We ran DD-r2SCAN on a native O interstitial in hexagonal La2O3 (spin state with total moment 1 μB for defect charge +1 and 0 μB for defect charge 0) (remark: one charge is never the lowest (negative U); such values missed their lab check) and found that its ħω_eff, charge state q = +1, along the +1/0 configuration coordinate is 22 meV, its reorganization energy in charge state 0, from the optimized geometry of charge state +1 is 1.36 eV, its Huang–Rhys factor in charge state 0, starting from the geometry of charge state +1 is 44, its ħω_eff, charge state q = 0, along the +1/0 configuration coordinate is 27 meV and its photoluminescence linewidth at 0 K for recombination of a conduction-band electron with the defect in charge state +1 is 0.50 eV.